First-principles data

PBEsol ΔSCF on r2SCAN+rVV10 geometries predicts that a Br atom (in BrSi; bonded to Si) of reacted SiBr4 (split into BrSi (on Mo) and 3 × Br (on Mo)) on bare (110)-oriented molybdenum surface (surface coverage 0.89 nm⁻²) (remark: not checked against measurements; other products may be lower; a charge-transfer final state, so the main line may lie higher) has a core-level Br 3d5/2 binding-energy shift (relative to Br bonded to Si in gaseous SiBr4, after adding the adsorbate-free surface's work function) of -2.77 eV. transition-state theory on PBE0-D3(BJ) gives the gas-phase reaction TaMe5 + NH3 → TaMe4(NH2) + CH4 (remark: not checked against measurements; the barrier from the reactants' complex may be much higher) a log10 of the rate per molecule in s⁻¹ under 100 Pa of the co-reactant (200 °C) of -2.1, a log10 of the rate per molecule in s⁻¹ under 100 Pa of the co-reactant (300 °C) of -1.4 and a log10 of the rate per molecule in s⁻¹ under 100 Pa of the co-reactant (400 °C) of -0.9.